Simulation summary

Crystal, System, Functional, Remark, "Mean E_ads per N from NH3(g) with release of 3/2 H2(g), negative for exothermic adsorption [eV]"
atomic N adlayer on the Al-terminated Al3Ti(110) surface, 5.7 N atoms/nm², r2SCAN+rVV10 on rescaled rev-vdW-DF2 geometries, the same calculation in rev-vdW-DF2 missed its lab check on pure metals, -0.36
layer of atomic N on the W(110) surface, 10.5 N atoms/nm², BEEF-vdW on rescaled rev-vdW-DF2 geometries, the same calculation in rev-vdW-DF2 missed its lab check on pure metals, -0.54